## (CH3)3CNH2(ads) → CH3C(CH2)(CH3)NH2(ads) + H(ads) on Mo(110) at a C6H6 precoverage of 1.7 nm⁻², slab area 1.75 × 10⁻¹⁴ cm² per cell
RPBE//rev-vdW-DF2 results
remark: the clean surface's cell may differ in width
change in transition-state energy from the clean surface, with both energies relative to the gas: 0.48 eV

## HfAl2O5 glass, reaction Hf-O + H2 → Hf-H + H-O of one molecule with one Hf-O bond, one scissile bond of 2.09 Å picked for a low-energy TS, attacked Hf centre bearing 6 O, departing O bearing 2 Al and 1 Hf at 99° and 111° to the scissile bond
PBE0-D3(BJ) on r²SCAN+rVV10 geometries results
remark: not checked against measurements; a learned potential made the glass; the search is unsure in glasses with a metal
energy of the molecular precursor state relative to the gas-phase molecule plus the empty glass: 0.65 eV

## elementary step Si2H6* → 2 SiH3* on a NiSi(111) slab exposing both Ni and Si and precovered with 1.7 CH2CHCH2/nm², slab area 1.16 × 10⁻¹⁴ cm² per cell
r²SCAN+rVV10//rev-vdW-DF2 results
remark: the same calculation in rev-vdW-DF2 missed its lab check on clean surfaces' barriers; an adsorbed state may be short-lived; it may split as it lands; the saddle has no imaginary mode on a rigid slab; the surface itself rearranges; an earlier saddle may be higher
ETS − EIS, with the adsorbed reactant as initial state: 0.01 eV

## t-ZrO2 (101) slab in vacuum (P42/nmc, 6 cation layers), indexing cell: 3.6 × 3.6 × 5.2 Å, surfaces: bare, defects per 45 Å² cell: 1 Be_Zr and 1 V_O, dopant position: outermost cation layer
r²SCAN+rVV10 results
remark: not checked against measurements
E_sol(Be) per Be, wurtzite BeO absorbed, monoclinic ZrO2 expelled: 1.173 eV per Be
ΔE_vac(doped) − ΔE_vac(undoped) with ΔE_vac taken as dopant-side face minus far face: -0.09 eV